Calculated properties

Sn$_2$AsTe (R$\bar{3}$m) by r2SCAN+rVV10 -> spin polarization of the current (negative for minority spin) 0.00 %, root-mean-square Fermi speed ⟨v_F²⟩^(1/2) 8.55 10⁵ m/s, lowest intraband plasma frequency over all polarization directions 5.87 eV, ρλ product 11.2 10⁻¹⁶ Ω m², (ρλ)_min (best transport axis) 10.4 10⁻¹⁶ Ω m², ρλ along the worst axis 13.0 10⁻¹⁶ Ω m²
LaCI (C2/m) by r²SCAN -> width of the transparency window above the lowest plasmon 0.55 eV, photon-energy span of the hyperbolic band 1.15 eV, metric chroma (C*) 20, CIE L* 46, a* 19, b* -7
Zr5Si4 (P41212), (100) surface by r²SCAN -> work function 3.96 eV
AuAgK$_2$ (Cmcm) by r2SCAN+rVV10 -> smallest principal plasma frequency ħω_p 2.15 eV, middle principal plasma frequency normalised by the highest 0.61, flat-surface solar absorptance 54 %, luminous transmittance in daylight (10 nm film) 43 %, localised surface plasmon Q factor (−ε$_1$/ε$_2$) for 633 nm light 0.19, reflectivity R(λ = 633 nm) 44 %
SrBrCl (Pnma) by r²SCAN -> enthalpy of formation -2.66 eV atom⁻¹
AlSi2C2N (P3m1) by r2SCAN+rVV10 -> mean atomic volume 10.3 Å^3/atom
MoScC$_2$ (R$\bar{3}$m) by PBEsol -> shear modulus 185 GPa, Young's modulus 449 GPa
Zr$_3$AlN$_2$ (P6$_3$/mmc) by r²SCAN -> magnetic moment per atom 0.00 μB per atom